* the asymmetric 27.8° grain boundary (2 -8 7)/(-10 4 1) (Σ13) in fluorite CoSi2: r2SCAN + Landauer transport (remark: this method missed its lab check on pure metals' clean boundaries; a lower structure may exist; a form of nearly equal energy has another resistance) ASR (area-specific resistance) 2.04 fΩ m², mean probability of electron backscattering into the (2 -8 7) grain for incidence from that grain 62.2 %, mean probability of electron backscattering into the (-10 4 1) grain for incidence from that grain 62.0 %, G/A (Landauer) 0.3046 ×10¹⁵ S/m²
* Σ75 (3 -4 0)/(2 -11 10) asymmetric GB (52.2°) of CsCl-type RhAl with Rh occupying Al sites, areal antisite concentration of 3.01 nm⁻², lowest-energy geometry obtained: PBEsol + Landauer transport (remark: the same calculation in r2SCAN missed its lab check on pure metals' clean boundaries) ASR (area-specific resistance) 4.92 fΩ m², mean probability of electron backscattering into the (3 -4 0) grain for incidence from that grain 67.9 %, mean probability of electron backscattering into the (2 -11 10) grain for incidence from that grain 67.7 %, G/A (Landauer) 0.1378 ×10¹⁵ S/m²
* hcp Ru(0001) / Mo-terminated A15 Mo3Si(001) junction, stack given from the bottom upwards, 15:4 matched surface cells, coherency strain up to 1.1%, azimuthal misorientation 14° between successive crystals' close-packed rows: r2SCAN + Landauer transport (remark: this method missed its lab check on sharp joins of pure metals; an idealized interface; may not be converged) ASR (area-specific resistance) 1.24 fΩ m², electron reflection coefficient R (mean), bottom Ru side incidence 72.5 %, averaged electron reflection probability from the overlying Mo3Si side 42.6 %, G/A (Landauer) 0.4626 ×10¹⁵ S/m²
* the rock-salt TaC(001) / fcc Ir(111) junction, listed from the bottom up, matched at 10:15 surface cells, strained by up to 1.9%, each crystal's close-packed rows turned from the last one's by 4°: r2SCAN + Landauer transport (remark: this method missed its lab check on sharp joins of pure metals; an idealized interface) ASR (area-specific resistance) 1.64 fΩ m², avg. electron reflectance as seen from the bottom TaC side 56.3 %, mean electron reflectance for downward incidence from the upper Ir 78.1 %, G/A (Landauer) 0.4092 ×10¹⁵ S/m²
* bcc W(110)/C40 VSi2(0001) interface, stack given from the bottom upwards, 10:4 matched surface cells, coherency strain up to 0.5%, azimuthal misorientation 4° between successive crystals' close-packed rows: LAK + Landauer transport (remark: the same calculation in r2SCAN missed its lab check on sharp joins of pure metals; an idealized interface) ASR (area-specific resistance) 3.96 fΩ m², electron reflection coefficient R (mean), bottom W side incidence 75.9 %, averaged electron reflection probability from the overlying VSi2 side 57.0 %, G/A (Landauer) 0.1677 ×10¹⁵ S/m²
* Σ5 (790)/(11 -3 0)[001] asymmetric tilt grain boundary in bcc W: r2SCAN + Landauer transport (remark: this method missed its lab check) ASR (area-specific resistance) 1.54 fΩ m², mean probability of electron backscattering into the (790) grain for incidence from that grain 55.1 %, mean probability of electron backscattering into the (11 -3 0) grain for incidence from that grain 58.1 %, G/A (Landauer) 0.3663 ×10¹⁵ S/m²
* the hcp Ru(0001) / fcc Ir(111) junction, mean of 3 small samples, listed from the bottom up, strained by up to 0.3%, close-packed rows parallel, with about 50% of the atoms exchanged at random between the two interfacial planes: r2SCAN + Landauer transport (remark: this method missed its lab check on sharp joins of pure metals; the mixing is imposed, and needn't be stable) ASR (area-specific resistance) 0.318 fΩ m²
* L10 TiAl(101) / 4 atomic planes of hcp Ru(0001) / L10 TiAl(101) junction, stacked bottom to top, 2:4:2 surface unit cells, max. strain 2.7%, parallel close-packed directions, aligned electrodes: LDA + Landauer transport (remark: the same calculation in r2SCAN missed its lab check on sharp joins of pure metals; an idealized interface; its magnetic state is unsure) ASR (area-specific resistance) 1.42 fΩ m², mean electron reflection probability 55.6 %, G/A (Landauer) 0.3907 ×10¹⁵ S/m²
* the hcp Ru(0001) / about 20 Å of melt-quenched TaN / hcp Ru(0001) junction, the lowest in energy of 3 small samples, listed from the bottom up, close-packed rows parallel: LAK + Landauer transport (remark: the same calculation in r2SCAN missed its lab check on sharp joins of pure metals; a learned potential made the glass) ASR (area-specific resistance) 7.05 fΩ m², mean electron reflection probability 92.3 %, G/A (Landauer) 0.1308 ×10¹⁵ S/m²
* boundary in a bicrystal of WC-type MoP twinned on (20-25): LAK + Landauer transport (remark: the same calculation in r2SCAN missed its lab check on pure metals' clean boundaries; a lower structure may exist; may depend on the cell's size) ASR (area-specific resistance) 2.07 fΩ m², mean electron reflection probability 59.5 %, G/A (Landauer) 0.2877 ×10¹⁵ S/m²
* the CsCl-type RuAl(110) / 7.9 B atoms per nm² / CsCl-type RuAl(110) junction, listed from the bottom up, close-packed rows parallel: PBEsol + Landauer transport (remark: the same calculation in r2SCAN missed its lab check on sharp joins of pure metals; an idealized interface) ASR (area-specific resistance) 1.24 fΩ m², mean electron reflection probability 62.8 %, G/A (Landauer) 0.5072 ×10¹⁵ S/m²
* the N-terminated rock-salt TaN(111) / bcc W(110) junction, listed from the bottom up, matched at 5:6 surface cells, strained by up to 1%, each crystal's close-packed rows turned from the last one's by 19°: r2SCAN + Landauer transport (remark: this method missed its lab check on sharp joins of pure metals; an idealized interface) ASR (area-specific resistance) 2.14 fΩ m², avg. electron reflectance as seen from the bottom TaN side 80.4 %, mean electron reflectance for downward incidence from the upper W 60.4 %, G/A (Landauer) 0.3296 ×10¹⁵ S/m²
* fcc Ir(111)/Ir(111) interface with 6.9 × 10¹⁴ Cl atoms/cm² between the two sides, stacking from bottom to top, close-packed rows parallel, leads aligned: PBEsol + Landauer transport (remark: the same calculation in r2SCAN missed its lab check on sharp joins of pure metals; an idealized interface) ASR (area-specific resistance) 0.860 fΩ m², mean electron reflection probability 62.0 %, G/A (Landauer) 0.7204 ×10¹⁵ S/m²
* hcp Ru(0001) / 14.7 O atoms per nm² / CsCl-type NiAl(110) junction, stacking listed from the bottom, 13:7 coincidence supercell, up to 1.1% strain, close-packed rows aligned: PBEsol + Landauer transport (remark: the same calculation in r2SCAN missed its lab check on sharp joins of pure metals; an idealized interface; its magnetic state is unsure; a lower structure may exist) ASR (area-specific resistance) 2.71 fΩ m², electron reflection coefficient R (mean), bottom Ru side incidence 83.0 %, averaged electron reflection probability from the overlying NiAl side 72.3 %, G/A (Landauer) 0.2864 ×10¹⁵ S/m²
* (307)[010] symmetric tilt grain boundary in C11b WSi2: r2SCAN + Landauer transport (remark: this method missed its lab check on pure metals' clean boundaries; sensitive to the cell, as the crystal has few channels) ASR (area-specific resistance) 8.01 fΩ m², mean electron reflection probability 55.5 %, G/A (Landauer) 0.06930 ×10¹⁵ S/m²
* hcp Ru (40-41)[1-210] symmetric tilt boundary: LAK + Landauer transport (remark: the same calculation in r2SCAN missed its lab check) ASR (area-specific resistance) 0.613 fΩ m², mean electron reflection probability 47.0 %, G/A (Landauer) 0.7670 ×10¹⁵ S/m²